[r2SCAN+rVV10] CH10BN3 (I4_1/amd, tetragonal): Vzz(C) = 2.65 ×10²¹ V/m², asymmetry parameter of the electric field gradient at C = 0.06, Vzz(B) = -0.20 ×10²¹ V/m², asymmetry parameter of the electric field gradient at B = 0.74, B quadrupolar coupling magnitude = 0.198 MHz, highest NQR transition frequency for B = 0.108 MHz